Compound, Symmetry, Case, Functional, Remark, Top optical phonon [cm-1]
PbAlS2F, P4/mmm, strained +4.5% in shear between [001] and [100], PET-MAD-S 1.6 (machine-learned potential), without LO-TO splitting, 436